Computed values

With HSE06 hybrid DFT, we obtain for a neutral Cu interstitial in Li4Sr3Si2N6 (C2/m) (45-atom cell, from the pure elements) (remark: doubtful: it includes the strain energy of another functional's geometry) a defect formation energy of 4.5 eV.

With r2SCAN meta-GGA, we obtain for a neutral copper vacancy (11-fold site) in hexagonal Cu7 Ni2 (P-62m) (27-atom supercell, Ni-rich conditions) a defect formation energy of 0.9 eV.